Within DFT (r2SCAN), Zn15Ir in No. 187 is found to have an interband ε2 (3 eV) of 21 and an interband ε2 (5 eV) of 4.3.
Ag2RhMg3 in No. 123 was studied in DFT (r2SCAN), where its interband ε2 (3 eV) equals 7.9 and its interband ε2 (5 eV) equals 3.1.
Within DFT (r2SCAN), InCu2La2 in No. 127 is found to have an interband ε2 (3 eV) of 12 and an interband ε2 (5 eV) of 6.6.
Co4ZrCaP4 in No. 123 was studied in DFT (r2SCAN), where its interband ε2 (0.5 eV) equals 38, its interband ε2 (0.75 eV) equals 30, its interband ε2 (1 eV) equals 27, its interband ε2 (1.25 eV) equals 22, its interband ε2 (1.5 eV) equals 20 and its interband ε2 (2 eV) equals 16.
BiIn2Pd8 in No. 12 was studied in DFT (r2SCAN), where its interband ε2 (0.5 eV) equals 75, its interband ε2 (0.75 eV) equals 39, its interband ε2 (1 eV) equals 27, its interband ε2 (1.25 eV) equals 22, its interband ε2 (1.5 eV) equals 20 and its interband ε2 (2 eV) equals 15.
Within DFT (r2SCAN), Pt2Zn2O7 in No. 227 is found to have an interband ε2 (3 eV) of 0.51 and an interband ε2 (5 eV) of 8.7.
IrCo2Fe in No. 123 was studied in DFT (r2SCAN), where its interband ε2 (0.5 eV) equals 59, its interband ε2 (0.75 eV) equals 39, its interband ε2 (1 eV) equals 28, its interband ε2 (1.25 eV) equals 22, its interband ε2 (1.5 eV) equals 23 and its interband ε2 (2 eV) equals 21.
Within DFT (r2SCAN), ordered Hf0.5Ti0.5W2 in No. 216 is found to have an interband ε2 (3 eV) of 18 and an interband ε2 (5 eV) of 11.
ordered ZrCuSn0.5Si0.5As in No. 115 was studied in DFT (r2SCAN), where its interband ε2 (3 eV) equals 17 and its interband ε2 (5 eV) equals 12.
Sn4CuPt3Ca2 in No. 115 was studied in DFT (r2SCAN), where its interband ε2 (0.5 eV) equals 72, its interband ε2 (0.75 eV) equals 41, its interband ε2 (1 eV) equals 26, its interband ε2 (1.25 eV) equals 20, its interband ε2 (1.5 eV) equals 18 and its interband ε2 (2 eV) equals 13.
Within DFT (r2SCAN), Pd6Si2B in P-62m is found to have an interband ε2 (3 eV) of 13 and an interband ε2 (5 eV) of 7.2.
Within DFT (r2SCAN), VNiAl in Cmcm is found to have an interband ε2 (0.5 eV) of 62, an interband ε2 (0.75 eV) of 44, an interband ε2 (1 eV) of 39, an interband ε2 (1.25 eV) of 31, an interband ε2 (1.5 eV) of 23 and an interband ε2 (2 eV) of 22.
Within DFT (r2SCAN), Sn2Pd6Se in No. 189 is found to have an interband ε2 (0.5 eV) of 83, an interband ε2 (0.75 eV) of 65, an interband ε2 (1 eV) of 44, an interband ε2 (1.25 eV) of 31, an interband ε2 (1.5 eV) of 26 and an interband ε2 (2 eV) of 15.
Within DFT (r2SCAN), palladosilicide (Pd2Si) is found to have an interband ε2 (3 eV) of 14 and an interband ε2 (5 eV) of 7.4.
ordered Hg0.5Cd0.5Se in No. 160 was studied in r2SCAN+rVV10, where its interband ε2 (3 eV) equals 6.6 and its interband ε2 (5 eV) equals 3.8.
Al5Mn2Hf in No. 139 was studied in DFT (r2SCAN), where its interband ε2 (3 eV) equals 17 and its interband ε2 (5 eV) equals 11.